Simulation summary

crystal, symmetry, case, method, result
NiCoSi, No. 216, "neutral vacant Ni site (VNi), cell size N_atoms = 24", PBE, average outward displacement of the defect's nearest neighbors -0.353 Å; maximum host-atom displacement 0.725 Å
NiS, No. 164, "neutral S-on-Ni antisite defect (SNi), 36-atom simulation cell, Ni-rich chemical potentials", r2SCAN, energy of formation 4.16 eV